Computed values

According to r²SCAN, orthorhombic zinc titanium nitride (Pmc21) has a theoretical density of 4.91 g/cm3, a formation energy ΔEcp relative to the most competing phases of -52 meV atom⁻¹ and a cohesive energy Ec of 4.99 eV/atom.
According to r²SCAN, hexagonal GdFe3Si2 (P6/mmm) has a theoretical density of 7.26 g/cm3, a formation energy ΔEcp relative to the most competing phases of 46 meV atom⁻¹, a cohesive energy Ec of 4.97 eV/atom and a DOS at the Fermi level of 0.23 per eV per atom.